Cd2Cs2SPo2 (C2/m)
functional: GGA-PBEsol
transverse speed of sound in a polycrystal: 1.178 km/s
elastic Debye temperature: 116.3 K

Al2Ga4Ag6Se9S3 (P1)
functional: PET-OMat-S+D3(BJ) (machine-learned potential)
transverse speed of sound in a polycrystal: 1.760 km/s
elastic Debye temperature: 205.5 K